Computed values

DFT (r2SCAN) gives TiVGe in #46 a total EPC strength λ of 0.396 and an electron mean free path at 300 K of 3.180 nm.
DFT (r2SCAN) gives ordered Ta0.5Nb0.5Al2 in #216 a total EPC strength λ of 0.627 and an electron mean free path at 300 K of 4.302 nm.